At the r2SCAN meta-GGA level, La3ScSn2 [Immm] shows a ρλ along the worst axis of 48.1 ×10⁻¹⁶ Ω m² and a transport spin polarization Pt of 48 %. At the r²SCAN+rVV10 level, BaRhBi2 [Cmcm] shows a ρλ along the worst axis of 49.5 ×10⁻¹⁶ Ω m². According to r2SCAN meta-GGA, MgInGa2 [Cmcm] has a ρλ along the worst axis of 20.3 ×10⁻¹⁶ Ω m². At the r2SCAN meta-GGA level, La2Pt4CuGa3 [P-4m2] shows a ρλ along the worst axis of 31.9 ×10⁻¹⁶ Ω m². At the r2SCAN meta-GGA level, Pa2Pt4BeSi3 [P-4m2] shows a ρλ along the worst axis of 54.3 ×10⁻¹⁶ Ω m². According to r2SCAN meta-GGA, CaOs4Si2 [Cmmm] has a ρλ along the worst axis of 153 ×10⁻¹⁶ Ω m². At the r2SCAN meta-GGA level, Sc2CoIn8 [P4/mmm] shows a ρλ along the worst axis of 30.2 ×10⁻¹⁶ Ω m². According to r2SCAN meta-GGA, Mg4Pd15Bi [P4/mmm] has a ρλ along the worst axis of 19.2 ×10⁻¹⁶ Ω m². At the r2SCAN meta-GGA level, Au3Bi [P63/mmc] shows a ρλ along the worst axis of 16.3 ×10⁻¹⁶ Ω m². At the r2SCAN meta-GGA level, Ta11Ga4 [P2/m] shows a ρλ along the worst axis of 35.5 ×10⁻¹⁶ Ω m². According to r2SCAN meta-GGA, AlB2-type CaSi2 [P6/mmm] has a ρλ along the worst axis of 26.0 ×10⁻¹⁶ Ω m². According to r2SCAN meta-GGA, Ca2Co2GeC [Immm] has a ρλ along the worst axis of 467 ×10⁻¹⁶ Ω m².